B2GP-PLYP-D3(BJ)//ωB97X-D3(BJ) gives dissociative electron capture by gaseous PdF4 to give PdF3⁻ and atomic fluorine (remark: not checked against measurements) a thermodynamic threshold energy at 0 K of -3.06 eV.

CCSD(T)//ωB97X-D3(BJ) gives electron-impact ion-pair formation of Rh⁺ and F⁻ from gas-phase RhF (remark: not checked against measurements; an atom's spin-orbit lowering may be too small) a thermodynamic threshold energy at 0 K of 8.05 eV.

r2SCAN-D4//ωB97X-D3(BJ) predicts that the gas-phase dissociative electron attachment e⁻ + PMe2(iPr) → PMe2⁻ + iPr (remark: not checked against measurements) has a thermodynamic threshold energy at 0 K of 2.10 eV.

CCSD(T)//ωB97X-D3(BJ) gives the gas-phase dissociative ionization e⁻ + POF3 → PF3⁺ + O + 2 e⁻ (remark: not checked against measurements) a thermodynamic threshold energy at 0 K of 16.92 eV.

ωB97M-V//ωB97X-D3(BJ) predicts that the gas-phase dissociative electron attachment e⁻ + RhCp(CO)(PMe3) → RhCp(CO)⁻ + PMe3 (remark: not checked against measurements) has a thermodynamic threshold energy at 0 K of 1.02 eV.

r2SCAN-D4//ωB97X-D3(BJ) gives dissociative electron capture by Al(OSiH3) to form Al + SiH3O⁻ in the gas phase (remark: not checked against measurements) a thermodynamic threshold energy at 0 K of 2.60 eV.

B2GP-PLYP-D3(BJ)//ωB97X-D3(BJ) gives the gas-phase dissociative electron attachment e⁻ + Ga(vinyl) → Ga⁻ + C2H3 (remark: not checked against measurements; an atom's spin-orbit lowering may be too small) a thermodynamic threshold energy at 0 K of 2.90 eV.

PBE0-D3(BJ)//ωB97X-D3(BJ) predicts that the gas-phase dissociative ionization e⁻ + Mo(NtBu)(NMe2) → Mo(NMe2) + NtBu⁺ (rearranged) + 2 e⁻ (remark: not checked against measurements) has a thermodynamic threshold energy at 0 K of 10.48 eV.

B2GP-PLYP-D3(BJ)//ωB97X-D3(BJ) gives the process e⁻ + Te(CF3)Cl → TeCl⁻ + CF3 (DEA, gas phase) (remark: not checked against measurements) a thermodynamic threshold energy at 0 K of -0.28 eV.

PBE0-D3(BJ)//ωB97X-D3(BJ) predicts that the gas-phase dissociative ionization e⁻ + Si(nBu)F3 → SiF3 + nBu⁺ (rearranged) + 2 e⁻ (remark: not checked against measurements) has a thermodynamic threshold energy at 0 K of 11.09 eV.

CCSD(T)//ωB97X-D3(BJ) predicts that the gas-phase dissociative ionization e⁻ + AlH(OH) → Al(OH) + H⁺ + 2 e⁻ (remark: not checked against measurements) has a thermodynamic threshold energy at 0 K of 15.05 eV.

CCSD(T)//ωB97X-D3(BJ) gives the gas-phase dissociative electron attachment e⁻ + BMe2(O2CH) → BMe(O2CH)⁻ + CH3 (remark: not checked against measurements) a thermodynamic threshold energy at 0 K of 2.69 eV.

r2SCAN-D4//ωB97X-D3(BJ) gives the dissociative (e,2e) reaction of gas-phase MoHCl3 leading to neutral MoCl3 and the H⁺ ion (remark: not checked against measurements) a thermodynamic threshold energy at 0 K of 16.11 eV.

ωB97M-V//ωB97X-D3(BJ) gives the gas-phase dissociative electron attachment e⁻ + PtCl(CO) → Pt(CO)⁻ + Cl (remark: not checked against measurements; unsure, as CCSD(T) disagrees) a thermodynamic threshold energy at 0 K of 2.34 eV.

B2GP-PLYP-D3(BJ)//ωB97X-D3(BJ) predicts that electron ionization of gaseous Mo(C2H4)(CO)5 with neutral loss of Mo(CO)5 to leave C2H4⁺ and 2 free electrons (remark: not checked against measurements) has a thermodynamic threshold energy at 0 K of 11.53 eV.

B2GP-PLYP-D3(BJ)//ωB97X-D3(BJ) predicts that dissociative electron capture by gaseous Sn(GeH3)Cl3 to give Sn(GeH3)Cl2⁻ and atomic chlorine (remark: not checked against measurements) has a thermodynamic threshold energy at 0 K of 0.34 eV.